TiV4W in F-43m (-1% biaxial strain in the (001) plane) was studied in SevenNet-l3i5 (machine-learned potential), where its strain energy per atom equals 1.896 meV per atom and its mean in-plane stress σ∥ (positive = tensile) equals -2.100 GPa. Within DFT (PBEsol), LaFe2C2 in I4/mmm ((001) biaxial strain, ε = +4.5%) is found to have a minimum optical phonon frequency ω_min at the Γ point (imaginary modes negative) of 99.21 1/cm. Within rVV10, As2Se3 in C2/m (under uniaxial strain of -1% in the [010] direction) (remark: without LO-TO splitting) is found to have a top zone-centre optical mode of 229 1/cm. Within DFT (PBEsol), ScPd2Ga in P4/mmm is found to have an elastic modulus C13 of 126.4 GPa, an elastic modulus C33 of 184.1 GPa, an elastic modulus C44 of 45.27 GPa, a polarization-averaged intraband plasma energy of 5.162 eV, a ħω_p,ab of 5.537 eV and a c-axis Drude plasma frequency of 4.316 eV. Within revTPSS, ZrMoN in P4/nmm (at 12 GPa) is found to have a DOS near EF (about ±0.2 eV) of 0.409 states/eV per atom. Hf2ZrCN2 in P3m1 (+3% uniaxial strain along [11-20]) was studied in HSE12s, where its DOS near EF (about ±0.2 eV) equals 0.228 states/eV per atom, its strain energy per atom equals 14.68 meV per atom and its longitudinal stress in uniaxial tension (+) or compression (−) equals 12.48 GPa. LuTaO4 in Cmc2_1 was studied in DFT (r2SCAN), where its hole effective mass (harmonic mean over directions) equals 1.836 m_e. Within DFT-LDA, Mg2SSe in I-42d is found to have an enthalpy of formation of -1.37 eV/atom. Within TASK, AlAsO4 in F-43m is found to have an electron effective mass of 0.60 m_e. Within G0W0+BSE, Na2AgTiF7 in Cm is found to have an electron–hole binding energy of the lowest direct excitonic state of 1.909 eV, a first bright exciton energy EX of 4.259 eV and a refractive index at λ = 589 nm from the Bethe–Salpeter equation of 1.548. VNi2Pd in P4/mmm was studied in DFT (PBEsol), where its average volume per atom equals 12.0 Å3/atom. Within LAK, Ni2AgSn in P63/mmc is found to have an enthalpy of formation of 0.17 eV/atom.